{"formula": "RuN2", "sg": "Pnnm", "xc": "DFT (r2SCAN)", "electronic DOS in a window of about ±0.2 eV centered on the Fermi energy [states/eV per atom]": 0.327}
{"formula": "La2CaTe3", "case": "(10-10) slab, slab thickness ca. 12 Å, Miller indices {211} in the underlying cubic lattice, Y substitution at the outermost La positions", "xc": "hybrid DFT (HSE06)", "electronic DOS in a window of about ±0.2 eV centered on the Fermi energy [states/eV per atom]": 0.614}
{"formula": "Sc2Ag2Al", "sg": "Cmmm", "case": "(110) surface, 8.4 Å film", "xc": "vdW-DF3-opt1", "electronic DOS in a window of about ±0.2 eV centered on the Fermi energy [states/eV per atom]": 0.969}
{"formula": "Ba4AsSe2", "sg": "Cmcm", "case": "(010) surface, 15.1 Å film", "xc": "DFT (LDA)", "remark": "doubtful", "electronic DOS in a window of about ±0.2 eV centered on the Fermi energy [states/eV per atom]": 0.562}
{"formula": "LaCaSi2", "sg": "Cmcm", "case": "(001) face, 16.4 Å slab", "xc": "GAM", "electronic DOS in a window of about ±0.2 eV centered on the Fermi energy [states/eV per atom]": 0.608}
{"formula": "Ir3Rh", "sg": "Pm-3m", "xc": "hybrid DFT (HSE06)", "electronic DOS in a window of about ±0.2 eV centered on the Fermi energy [states/eV per atom]": 0.820}
{"formula": "MnZrGe2", "sg": "P4/nmm", "case": "(100) face, 11.2 Å slab", "xc": "DFT (r2SCAN)", "remark": "doubtful", "electronic DOS in a window of about ±0.2 eV centered on the Fermi energy [states/eV per atom]": 0.484, "spin polarisation in the vicinity of the Fermi level [%]": -1.91, "highest spin moment of any atom [μ_B]": 3.878}
{"formula": "CuTiHf", "sg": "I4mm", "case": "(110) face, 8.6 Å slab", "xc": "DFT (r2SCAN)", "electronic DOS in a window of about ±0.2 eV centered on the Fermi energy [states/eV per atom]": 1.213}
{"formula": "SnLa2Se5", "sg": "Pbam", "case": "(100) face, 12.1 Å slab", "xc": "DFT-PBEsol", "electronic DOS in a window of about ±0.2 eV centered on the Fermi energy [states/eV per atom]": 0.133}
{"formula": "URuB4", "sg": "Cmmm", "case": "(010) surface, 9.3 Å film", "xc": "hybrid DFT (HSE06)", "electronic DOS in a window of about ±0.2 eV centered on the Fermi energy [states/eV per atom]": 0.329}
{"formula": "PdF3", "sg": "P321", "case": "(10-10) face, 15.6 Å slab", "xc": "DFT-PBEsol", "electronic DOS in a window of about ±0.2 eV centered on the Fermi energy [states/eV per atom]": 0.585}
{"formula": "Fe2Sb3", "sg": "R-3c", "xc": "HISS", "electronic DOS in a window of about ±0.2 eV centered on the Fermi energy [states/eV per atom]": 0.336, "spin polarisation in the vicinity of the Fermi level [%]": -0.25, "highest spin moment of any atom [μ_B]": 2.277}
{"formula": "Al2Co3Mo", "sg": "P4/mmm", "xc": "rVV10", "electronic DOS in a window of about ±0.2 eV centered on the Fermi energy [states/eV per atom]": 0.492}
{"formula": "BaScAu", "sg": "P4/nmm", "case": "(100) surface, 12.0 Å film", "xc": "BEEF-vdW", "electronic DOS in a window of about ±0.2 eV centered on the Fermi energy [states/eV per atom]": 1.548}
{"formula": "ZnAg8Au2", "sg": "C2/m", "case": "(110) face, 7.8 Å slab", "xc": "hybrid DFT (HSE06)", "remark": "doubtful", "electronic DOS in a window of about ±0.2 eV centered on the Fermi energy [states/eV per atom]": 0.234}
{"formula": "Pd4As", "sg": "P-42_1c", "case": "(101) face, 7.6 Å slab", "xc": "hybrid DFT (HSE06)", "electronic DOS in a window of about ±0.2 eV centered on the Fermi energy [states/eV per atom]": 0.354}
{"formula": "SnAuNiSb", "sg": "P3m1", "case": "(11-20) face, 4.1 Å slab", "xc": "HISS+SOC", "electronic DOS in a window of about ±0.2 eV centered on the Fermi energy [states/eV per atom]": 0.368}
{"formula": "CoTe", "sg": "P4/nmm", "case": "2D slab, layer number N = 1", "xc": "r2SCAN+rVV10", "electronic DOS in a window of about ±0.2 eV centered on the Fermi energy [states/eV per atom]": 1.162}
{"formula": "Ga2Ba3Si4", "sg": "C2/m", "xc": "DFT-PBEsol", "electronic DOS in a window of about ±0.2 eV centered on the Fermi energy [states/eV per atom]": 0.450}
{"formula": "Ti4FePd3", "sg": "P4/mmm", "case": "(110) surface, 8.0 Å film", "xc": "DFT (LDA)", "electronic DOS in a window of about ±0.2 eV centered on the Fermi energy [states/eV per atom]": 1.156}
{"formula": "ScAgGa", "sg": "P63/mmc", "xc": "r2SCAN+rVV10", "electronic DOS in a window of about ±0.2 eV centered on the Fermi energy [states/eV per atom]": 0.651}
{"formula": "RuMo2Nb3", "sg": "Cmmm", "case": "(010) face, 6.7 Å slab", "xc": "DFT-PBEsol", "electronic DOS in a window of about ±0.2 eV centered on the Fermi energy [states/eV per atom]": 1.034}
{"formula": "PtCo2", "sg": "I4/mmm", "case": "(110) face, 3.7 Å slab", "xc": "DFT (r2SCAN)", "electronic DOS in a window of about ±0.2 eV centered on the Fermi energy [states/eV per atom]": 0.674, "spin polarisation in the vicinity of the Fermi level [%]": -58.81, "highest spin moment of any atom [μ_B]": 2.118}
{"formula": "DySe", "case": "(001) film, about 12 Å thick", "xc": "DFT-PBEsol", "electronic DOS in a window of about ±0.2 eV centered on the Fermi energy [states/eV per atom]": 3.542, "spin polarisation in the vicinity of the Fermi level [%]": -92.79, "highest spin moment of any atom [μ_B]": 4.483}